Within r²SCAN-D4//ωB97X-D3(BJ), the gas-phase ion-pair formation e⁻ + TeMe(NHtBu) → TeMe⁻ + NHtBu⁺ (rearranged) + e⁻ (remark: not checked against measurements) is found to have a thermodynamic energy threshold E_thr at 0 K of 5.26 eV.

the gas-phase dissociative ionization e⁻ + Pt(CO)3(SMe2) → Pt(CO)2(SMe2)⁺ + CO + 2 e⁻ was studied in B2GP-PLYP-D3(BJ)//ωB97X-D3(BJ) (remark: not checked against measurements), where its thermodynamic energy threshold E_thr at 0 K equals 8.29 eV.

Within ωB97M-V//ωB97X-D3(BJ), the gas-phase dissociative electron attachment e⁻ + MgCp(OSiMe3) → Mg(OSiMe3)⁻ + Cp (remark: not checked against measurements) is found to have a thermodynamic energy threshold E_thr at 0 K of 2.14 eV.

the gas-phase dissociative electron attachment e⁻ + LaEt3 → LaEt2⁻ (rearranged) + C2H5 was studied in ωB97M-V//ωB97X-D3(BJ) (remark: not checked against measurements), where its thermodynamic energy threshold E_thr at 0 K equals 2.20 eV.

Within PBE0-D3(BJ)//ωB97X-D3(BJ), the gas-phase dissociative ionization e⁻ + Se(NEtMe)2 → Se(NEtMe)⁺ + NEtMe + 2 e⁻ (remark: not checked against measurements) is found to have a thermodynamic energy threshold E_thr at 0 K of 9.30 eV.

Within B2GP-PLYP-D3(BJ)//ωB97X-D3(BJ), the gas-phase dissociative ionization e⁻ + Cu(nacnac)(PF3) → Cu(PF3)⁺ + nacnac + 2 e⁻ (nacnac: N,N'-dimethyl-2,4-pentanediiminato) (remark: not checked against measurements; spin-contaminated) is found to have a thermodynamic energy threshold E_thr at 0 K of 11.39 eV.

the gas-phase ion-pair formation e⁻ + V(NMe2)4 → V(NMe2)3⁻ + NMe2⁺ (rearranged) + e⁻ was studied in ωB97M-V//ωB97X-D3(BJ) (remark: not checked against measurements), where its thermodynamic energy threshold E_thr at 0 K equals 8.00 eV.

the SiF3 + tBu⁺ fragmentation channel of gaseous Si(tBu)F3 under electron impact, with 2 e⁻ outgoing was studied in CCSD(T)//ωB97X-D3(BJ) (remark: not checked against measurements), where its thermodynamic energy threshold E_thr at 0 K equals 10.79 eV.

Within B2GP-PLYP-D3(BJ)//ωB97X-D3(BJ), the gas-phase dissociative ionization e⁻ + V(OH)(OEt)3 → V(OEt)3 + OH⁺ + 2 e⁻ (remark: not checked against measurements) is found to have a thermodynamic energy threshold E_thr at 0 K of 17.09 eV.

the gas-phase dissociative ionization e⁻ + In(NMe2)2 → In(NMe2) + NMe2⁺ (rearranged) + 2 e⁻ was studied in CCSD(T)//ωB97X-D3(BJ) (remark: not checked against measurements), where its thermodynamic energy threshold E_thr at 0 K equals 6.38 eV.

the gas-phase dissociative ionization e⁻ + TeMe(NEt2) → TeMe + NEt2⁺ (rearranged) + 2 e⁻ was studied in PBE0-D3(BJ)//ωB97X-D3(BJ) (remark: not checked against measurements), where its thermodynamic energy threshold E_thr at 0 K equals 6.76 eV.

Within CCSD(T)//ωB97X-D3(BJ), the gas-phase dissociative electron attachment e⁻ + CF3CHFCF3 → i-C3F7⁻ + H (parent molecule: 1,1,1,2,3,3,3-heptafluoropropane) (remark: not checked against measurements) is found to have a thermodynamic energy threshold E_thr at 0 K of 1.84 eV.